Simulation summary

formula	space group	case	functional	remark	result
Hf2Pt9Ga	P4/mmm	neutral Pt vacancy (site 3 of 4), 24-atom cell	optB88-vdW	-	mean density of states in a window of roughly ±0.4 eV centred on E_F 0.405 states/eV per atom
ZnAuRbS2	#12	Br dopant on a S site, 1 out of 12	r2SCANh	-	calculated largest spacing between adjacent energy levels near the Fermi level 1.024 eV; calculated E_LUMO − E_HOMO 0.964 eV; net spin magnetization integrated over the cell 1 Bohr magnetons; maximum local spin moment 0.195 Bohr magnetons
Cu2CdGeS2Te2	Fmm2	As substituting for S, 1 in 8	DFT-HSE06	-	ΔE_sub 1.47 eV
Zn3Cd2MgTe6	#6	Cl dopant on a Te site (site 3 of 6), 1 out of 12	DFT-r2SCAN	-	lattice parameter a 7.775 angstrom; length of lattice vector b 4.485 angstrom; c-axis length 10.98 angstrom; average distance from the impurity site to the 4 nearest atoms 2.996 angstrom; ΔV/V (per-atom volumes) 0.990 %
GaZnPdRh	#216	-	DFT-HSE06	doubtful: it includes the strain energy of another functional's geometry	formation enthalpy -0.79 eV atom⁻¹
TiAlScO5	#36	S dopant on an O site (site 4 of 5), 1 out of 30	DFT-HSE06	-	ΔE_sub 3.77 eV
Mn2BaGe2 (100)	#139	4.0-Å-thick slab	SOGGA	-	magnetization M 1.29 μB per atom
AlPrH6 (11-20)	#166	9.4-Å-thick slab	MACE-MPA-0 (machine-learned potential)	-	specific surface energy 0.39 J/m²
Hf4ZnC2Sb	P-6m2	-	DFT-r2SCAN	-	mean density of states in a window of roughly ±0.4 eV centred on E_F 0.444 states/eV per atom
Ga4PtY (110)	#63	8.1-Å-thick slab	GAM	-	work function Φ 3.69 eV
TiSe2S	#11	-	r2SCAN+D3(BJ)	-	formation enthalpy -1.05 eV atom⁻¹
MgSO4	#216	-	DFT-HSE06	-	median energy of optical transitions 15.14 eV
CuPS	#62	neutral S antisite on the P site, 24-atom supercell	DFT-HSE06	-	mean density of states in a window of roughly ±0.4 eV centred on E_F 0.060 states/eV per atom
VTiS2	#162	-	vdW-DF2	-	formation enthalpy -1.11 eV atom⁻¹
Al3GaIn4Sb8	#160	Cd dopant on an In site (site 1 of 2), 1 out of 8	DFT-r2SCAN	-	calculated largest spacing between adjacent energy levels near the Fermi level 0.229 eV; calculated E_LUMO − E_HOMO 0.000 eV
WNbSi2C4	#156	-	HSEsol	-	mean density of states in a window of roughly ±0.4 eV centred on E_F 0.243 states/eV per atom
GaCoY	#189	-	SevenNet-0 (machine-learned potential)	-	Hill shear modulus 21.79 GPa; Young's modulus E in the Hill approximation 60.82 GPa; C11 122.6 GPa; C12 74.26 GPa; C13 92.93 GPa; C33 110.9 GPa
NiRb2As2	#15	Co dopant on a Ni site, 1 out of 6	DFT-r2SCAN	-	net spin magnetization integrated over the cell 1 Bohr magnetons; maximum local spin moment 1.177 Bohr magnetons
Pd4SiP	#70	Ge dopant on a Si site, 1 out of 4	DFT-PBEsol	-	mean density of states in a window of roughly ±0.4 eV centred on E_F 0.556 states/eV per atom
MoGeSi	#42	-	PET-OMAD-S (machine-learned potential)	-	volume per atom 14.0 Å³/atom
ordered BaSe0.5Te0.5 (100)	#59	11.9-Å-thick slab	GW (G0W0 from PBE)	-	calculated direct band gap 2.826 eV
GaInTe3 (100)	#5	19.1-Å-thick slab	WC	doubtful: it includes the strain energy of another functional's geometry	specific surface energy 0.43 J/m²
MgCd7Se6Te2	C2	-	N12-SX	-	calculated largest spacing between adjacent energy levels near the Fermi level 1.587 eV; calculated E_LUMO − E_HOMO 1.587 eV
CoCuPt2NiAl5	Amm2	-	SevenNet-0 (machine-learned potential)	doubtful: it relaxed to a cell whose proportions differ from the given one's by over 8%	highest zone-center phonon frequency of the computed cell 349.0 cm^-1; enthalpy of mixing ΔH_mix from the Amm2 end members Co2Pt2NiAl5 and Cu2Pt2NiAl5 -3.272 meV per atom